DFT results

The reaction Al(OCH3)2* + F* + CH3OH(g) → Al(OCH3)3* + HF(g) at a top Al atom (originally bonded to 3 F and 3 O) on F-terminated α-Al₂O₃(0001) (10.2 F/nm²) (rebuilt surface, 1.37 nm² simulation cell) was studied in RPBE//r²SCAN+rVV10 (remark: not checked against measurements; the starting site has a lower form; the surface has many rebuilt forms, and lower ones may exist), where its reaction energy of the ligand's uptake equals 0.36 eV.